{"formula": "K₃NpO₄(O₂)", "sg": "P2₁/c", "xc": "r²SCAN", "root-mean-square displacement of K along one axis at 0 K [Å]": 0.063, "root-mean-square displacement of Np along one axis at 0 K [Å]": 0.031, "root-mean-square displacement of O along one axis at 0 K [Å]": 0.067}
{"formula": "Mn₂VS₆", "sg": "C2/m", "xc": "r²SCAN+rVV10", "root-mean-square displacement of Mn along one axis at 0 K [Å]": 0.042, "root-mean-square displacement of V along one axis at 0 K [Å]": 0.052, "root-mean-square displacement of S along one axis at 0 K [Å]": 0.050}
{"formula": "TaVO₅", "sg": "P2₁/c", "xc": "r²SCAN", "root-mean-square displacement of Ta along one axis at 0 K [Å]": 0.029, "root-mean-square displacement of V along one axis at 0 K [Å]": 0.036, "root-mean-square displacement of O along one axis at 0 K [Å]": 0.066}
{"formula": "half-Heusler TiPtGe", "sg": "F-43m", "xc": "r²SCAN", "root-mean-square displacement of Ti along one axis at 0 K [Å]": 0.039, "root-mean-square displacement of Pt along one axis at 0 K [Å]": 0.028, "root-mean-square displacement of Ge along one axis at 0 K [Å]": 0.037}
{"formula": "A-site-ordered perovskite SrCu₃Ru₄O₁₂", "xc": "r²SCAN", "root-mean-square displacement of Sr along one axis at 0 K [Å]": 0.037, "root-mean-square displacement of Cu along one axis at 0 K [Å]": 0.037, "root-mean-square displacement of Ru along one axis at 0 K [Å]": 0.029, "root-mean-square displacement of O along one axis at 0 K [Å]": 0.053}
{"formula": "CsCl-type IrGa", "sg": "Pm3̄m", "xc": "r²SCAN", "root-mean-square displacement of Ir along one axis at 0 K [Å]": 0.030, "root-mean-square displacement of Ga along one axis at 0 K [Å]": 0.038}
{"formula": "Tl₂PbZrS₄", "sg": "C2/c", "xc": "r²SCAN+rVV10", "root-mean-square displacement of Tl along one axis at 0 K [Å]": 0.045, "root-mean-square displacement of Pb along one axis at 0 K [Å]": 0.040, "root-mean-square displacement of Zr along one axis at 0 K [Å]": 0.041, "root-mean-square displacement of S along one axis at 0 K [Å]": 0.055}
{"formula": "LiMoO2(PO4)", "sg": "P21/c", "xc": "r²SCAN", "root-mean-square displacement of Li along one axis at 0 K [Å]": 0.101, "root-mean-square displacement of Mo along one axis at 0 K [Å]": 0.035, "root-mean-square displacement of P along one axis at 0 K [Å]": 0.039, "root-mean-square displacement of O along one axis at 0 K [Å]": 0.059}
{"formula": "LiP", "sg": "P2₁/c", "xc": "r²SCAN", "root-mean-square displacement of Li along one axis at 0 K [Å]": 0.100, "root-mean-square displacement of P along one axis at 0 K [Å]": 0.054}
{"formula": "Ag₃NbSe₄", "sg": "P4̄3m", "xc": "r²SCAN+rVV10", "root-mean-square displacement of Ag along one axis at 0 K [Å]": 0.052, "root-mean-square displacement of Nb along one axis at 0 K [Å]": 0.037, "root-mean-square displacement of Se along one axis at 0 K [Å]": 0.047}
{"formula": "DySCl", "sg": "P2₁/c", "xc": "r²SCAN", "root-mean-square displacement of Dy along one axis at 0 K [Å]": 0.034, "root-mean-square displacement of S along one axis at 0 K [Å]": 0.050, "root-mean-square displacement of Cl along one axis at 0 K [Å]": 0.060}
{"formula": "ZrCuSiAs-type LaZnAsO", "xc": "r²SCAN", "root-mean-square displacement of La along one axis at 0 K [Å]": 0.034, "root-mean-square displacement of Zn along one axis at 0 K [Å]": 0.048, "root-mean-square displacement of As along one axis at 0 K [Å]": 0.042, "root-mean-square displacement of O along one axis at 0 K [Å]": 0.057}
{"formula": "BeSnSb₂", "sg": "I4̄2d", "xc": "r²SCAN+rVV10", "root-mean-square displacement of Be along one axis at 0 K [Å]": 0.070, "root-mean-square displacement of Sn along one axis at 0 K [Å]": 0.039, "root-mean-square displacement of Sb along one axis at 0 K [Å]": 0.039}
{"formula": "NaAlH4", "sg": "I41/a", "xc": "r²SCAN", "root-mean-square displacement of Na along one axis at 0 K [Å]": 0.077, "root-mean-square displacement of Al along one axis at 0 K [Å]": 0.064, "root-mean-square displacement of H along one axis at 0 K [Å]": 0.151}
{"formula": "Sr2Fe3O3Se2", "sg": "Pbam", "xc": "r²SCAN", "root-mean-square displacement of Sr along one axis at 0 K [Å]": 0.042, "root-mean-square displacement of Fe along one axis at 0 K [Å]": 0.047, "root-mean-square displacement of O along one axis at 0 K [Å]": 0.061, "root-mean-square displacement of Se along one axis at 0 K [Å]": 0.041}
{"formula": "L12 NbRu₃", "xc": "r²SCAN", "root-mean-square displacement of Nb along one axis at 0 K [Å]": 0.037, "root-mean-square displacement of Ru along one axis at 0 K [Å]": 0.034}
{"formula": "L12 TmTl₃", "xc": "r²SCAN", "root-mean-square displacement of Tm along one axis at 0 K [Å]": 0.041, "root-mean-square displacement of Tl along one axis at 0 K [Å]": 0.039}
{"formula": "Sm₃Si₆N₁₁", "sg": "P4bm", "xc": "r²SCAN", "root-mean-square displacement of Sm along one axis at 0 K [Å]": 0.031, "root-mean-square displacement of Si along one axis at 0 K [Å]": 0.038, "root-mean-square displacement of N along one axis at 0 K [Å]": 0.052}
{"formula": "GaN", "sg": "P42/mnm", "xc": "r²SCAN", "root-mean-square displacement of Ga along one axis at 0 K [Å]": 0.035, "root-mean-square displacement of N along one axis at 0 K [Å]": 0.049}
{"formula": "gamma-GaSe", "xc": "r²SCAN+rVV10", "root-mean-square displacement of Ga along one axis at 0 K [Å]": 0.045, "root-mean-square displacement of Se along one axis at 0 K [Å]": 0.043}
{"formula": "FeSbSe", "sg": "P2₁/c", "xc": "r²SCAN", "root-mean-square displacement of Fe along one axis at 0 K [Å]": 0.036, "root-mean-square displacement of Sb along one axis at 0 K [Å]": 0.033, "root-mean-square displacement of Se along one axis at 0 K [Å]": 0.035}
{"formula": "SnGe₂O₄", "sg": "P4₂/mbc", "xc": "r²SCAN", "root-mean-square displacement of Sn along one axis at 0 K [Å]": 0.032, "root-mean-square displacement of Ge along one axis at 0 K [Å]": 0.042, "root-mean-square displacement of O along one axis at 0 K [Å]": 0.058}
{"formula": "Y₂TeS₂", "sg": "Immm", "xc": "r²SCAN+rVV10", "root-mean-square displacement of Y along one axis at 0 K [Å]": 0.040, "root-mean-square displacement of Te along one axis at 0 K [Å]": 0.052, "root-mean-square displacement of S along one axis at 0 K [Å]": 0.051}
{"formula": "ZrTi₂Ni₉", "sg": "R3̄m", "xc": "r²SCAN", "root-mean-square displacement of Zr along one axis at 0 K [Å]": 0.033, "root-mean-square displacement of Ti along one axis at 0 K [Å]": 0.042, "root-mean-square displacement of Ni along one axis at 0 K [Å]": 0.039}